Computed values

With CCSD(T)//ωB97X-D3(BJ), we obtain for dissociative electron ionisation of an isolated HCl molecule (products: Cl, H⁺, 2 e⁻) (remark: not checked against measurements) a thermochemical reaction threshold ΔE(0 K) of 17.97 eV. Calculations on the gas-phase dissociative electron attachment e⁻ + GeH2(PMe3) → GeH(PMe3) + H⁻ with PBE0-D3(BJ)//ωB97X-D3(BJ) (remark: not checked against measurements) yield a thermochemical reaction threshold ΔE(0 K) of 2.25 eV. With B2GP-PLYP-D3(BJ)//ωB97X-D3(BJ), we obtain for the polar dissociation of an isolated RuH(CO)4 molecule to RuH(CO)3⁻ and CO⁺ by electron impact (remark: not checked against measurements) a thermochemical reaction threshold ΔE(0 K) of 12.98 eV. Calculations on the Zn⁺ + CF3⁻ ion-pair channel in electron collisions with gas-phase Zn(CF3) with PBE0-D3(BJ)//ωB97X-D3(BJ) (remark: not checked against measurements) yield a thermochemical reaction threshold ΔE(0 K) of 8.48 eV. With ωB97M-V//ωB97X-D3(BJ), we obtain for the gas-phase dissociative ionization e⁻ + LuMe3 → LuMe2⁺ + CH3 + 2 e⁻ (remark: not checked against measurements) a thermochemical reaction threshold ΔE(0 K) of 8.82 eV. Calculations on the gas-phase dissociative ionization e⁻ + HfCl(NMe2) → HfCl⁺ + NMe2 + 2 e⁻ with ωB97M-V//ωB97X-D3(BJ) (remark: not checked against measurements; the spin-orbit correction may lower a closed shell slightly too much; spin-contaminated) yield a thermochemical reaction threshold ΔE(0 K) of 11.02 eV. With B2GP-PLYP-D3(BJ)//ωB97X-D3(BJ), we obtain for the gas-phase electron-impact dissociative ionization e + SiCl(NH2) → SiCl⁺ + NH2 + 2e (remark: not checked against measurements) a thermochemical reaction threshold ΔE(0 K) of 11.73 eV. Calculations on the gas-phase dissociative electron attachment e⁻ + MoOCl(OMe) → MoCl(OMe)⁻ + O with B2GP-PLYP-D3(BJ)//ωB97X-D3(BJ) (remark: not checked against measurements) yield a thermochemical reaction threshold ΔE(0 K) of 5.55 eV. With B2GP-PLYP-D3(BJ)//ωB97X-D3(BJ), we obtain for the gas-phase ion-pair dissociation e⁻ + AsFCl → AsCl⁺ + F⁻ + e⁻ (remark: not checked against measurements) a thermochemical reaction threshold ΔE(0 K) of 9.88 eV. With CCSD(T)//ωB97X-D3(BJ), we obtain for the gas-phase ion-pair dissociation e⁻ + CF3CHF → CF3CF⁺ + H⁻ + e⁻ (parent molecule: 1,2,2,2-tetrafluoroethyl radical) (remark: not checked against measurements) a thermochemical reaction threshold ΔE(0 K) of 13.81 eV. With ωB97M-V//ωB97X-D3(BJ), we obtain for the gas-phase ion-pair formation e⁻ + TaOI → TaO⁺ + I⁻ + e⁻ (remark: not checked against measurements; a ground state's spin is unsure) a thermochemical reaction threshold ΔE(0 K) of 7.89 eV. Calculations on the gas-phase dissociative ionization e⁻ + Si(vinyl)Cl3 → SiCl3 + C2H3⁺ + 2 e⁻ with B2GP-PLYP-D3(BJ)//ωB97X-D3(BJ) (remark: not checked against measurements) yield a thermochemical reaction threshold ΔE(0 K) of 12.85 eV. With B2GP-PLYP-D3(BJ)//ωB97X-D3(BJ), we obtain for O-atom loss on electron ionization of gaseous RuOI2 (products: RuI2⁺ + O + 2 e⁻) (remark: not checked against measurements; a ground state's spin is unsure) a thermochemical reaction threshold ΔE(0 K) of 13.62 eV. With B2GP-PLYP-D3(BJ)//ωB97X-D3(BJ), we obtain for the gas-phase dissociative electron attachment e⁻ + Hf(vinyl)Cl3 → Hf(vinyl)Cl2 + Cl⁻ (remark: not checked against measurements) a thermochemical reaction threshold ΔE(0 K) of 1.80 eV. Calculations on the gas-phase ion-pair formation e⁻ + Sn(allyl)Cl3 → SnCl3⁻ + allyl⁺ + e⁻ with r2SCAN-D4//ωB97X-D3(BJ) (remark: not checked against measurements) yield a thermochemical reaction threshold ΔE(0 K) of 6.22 eV. With CCSD(T)//ωB97X-D3(BJ), we obtain for the gas-phase ion-pair dissociation e⁻ + BrF3 → BrF2⁺ + F⁻ + e⁻ (remark: not checked against measurements) a thermochemical reaction threshold ΔE(0 K) of 9.47 eV. Calculations on the electron-impact fragmentation of HSCH2CH2SH gas into a rearranged HSCHCH2SH⁺ cation and the atomic anion H⁻ (parent molecule: 1,2-ethanedithiol) with B2GP-PLYP-D3(BJ)//ωB97X-D3(BJ) (remark: not checked against measurements) yield a thermochemical reaction threshold ΔE(0 K) of 10.23 eV. Calculations on the gas-phase dissociative ionization e⁻ + Si(vinyl)Cl3 → Si(vinyl)Cl2 + Cl⁺ + 2 e⁻ with B2GP-PLYP-D3(BJ)//ωB97X-D3(BJ) (remark: not checked against measurements) yield a thermochemical reaction threshold ΔE(0 K) of 17.57 eV. With B2GP-PLYP-D3(BJ)//ωB97X-D3(BJ), we obtain for the ionizing electron–TaF3(NH2) collision producing TaF3 + NH2⁺ + 2e in the gas phase (remark: not checked against measurements) a thermochemical reaction threshold ΔE(0 K) of 14.80 eV. Calculations on the gas-phase dissociative ionization e⁻ + CoCl2(NHMe2) → CoCl(NHMe2)⁺ + Cl + 2 e⁻ with r2SCAN-D4//ωB97X-D3(BJ) (remark: not checked against measurements) yield a thermochemical reaction threshold ΔE(0 K) of 10.94 eV. Calculations on the gas-phase dissociative electron attachment e⁻ + AsCl2(SMe) → AsCl(SMe)⁻ + Cl with B2GP-PLYP-D3(BJ)//ωB97X-D3(BJ) (remark: not checked against measurements) yield a thermochemical reaction threshold ΔE(0 K) of 1.36 eV. Calculations on the electron-induced dipolar dissociation of gaseous SeO(OH) into SeO⁺ and OH⁻ with B2GP-PLYP-D3(BJ)//ωB97X-D3(BJ) (remark: not checked against measurements) yield a thermochemical reaction threshold ΔE(0 K) of 10.63 eV. Calculations on the gas-phase ion-pair formation e⁻ + TaCl4(StBu) → TaCl4⁻ + StBu⁺ (rearranged) + e⁻ with ωB97M-V//ωB97X-D3(BJ) (remark: not checked against measurements; a ground state's spin is unsure) yield a thermochemical reaction threshold ΔE(0 K) of 6.97 eV. Calculations on the gas-phase dissociative electron attachment e⁻ + Si(OtBu)3 → Si(OtBu)2 + OtBu⁻ with r2SCAN-D4//ωB97X-D3(BJ) (remark: not checked against measurements) yield a thermochemical reaction threshold ΔE(0 K) of 1.38 eV.